Calculated properties

Compound  Symmetry  Theory  Calculated fundamental gap including spin–orbit effects [eV]
FrKTe4  P4/mmm  hybrid DFT (HSE06)  0.00
TaSeBr  #12  hybrid DFT (HSE06)  0.00
CoNbTe5  Cmcm  hybrid DFT (HSE06)  0.00
MnCr2VTe6  #146  r²SCAN+rVV10  0.00
Mg3Ni2Sn  #227  DFT (r2SCAN)  0.00
Y3RuIr2  P-3m1  DFT (r2SCAN)  0.00
FeNi5Pt2  #139  DFT (r2SCAN)  0.00
RhPt6Zn  #123  DFT (r2SCAN)  0.00